When Cd5Mg5S2Se8 (Cm) is calculated with PET-MAD-S 1.6 (machine-learned potential), the volume is 26.8 Å³ per atom.